Simulation summary

Calculations on FeNi2MgN (P4/mmm) with HSE06 yield an average volume per atom of 11.4 A^3/atom.